Computed values

Task: estimate the WC result for BaPbO2 (Pmc21, #26) (remark: doubtful: it includes the strain energy of another functional's geometry).
Answer: energy of mixing from PbO and BaO in the Pbcm structure -48.88 meV/atom